Formula & Case & Method & r(Br-Si) at the TS, bond formed [Å] & r(Si-F) at the TS, bond formed [Å] & Silicon-bromine distance in the transition-state geometry, for the bond that breaks [Å] & Fluorine-silicon distance in the transition-state geometry, for the bond that breaks [Å] & Lower bound on the imaginary-mode wavenumber of the transition state [1/cm] \\
\hline
α-cristobalite SiO$_{2}$(101) with 4.9 × 10¹⁴ F atoms per cm² & ligand transfer F* + SiBr(CH3)3 → Br* + SiF(CH3)3, which hands Br to a top Si atom (originally bonded to 3 O and 1 F), in-plane supercell area: 1.63 nm2 & r²SCAN+rVV10 & 2.67 & 2.01 & 2.85 & 1.68 & 100 \\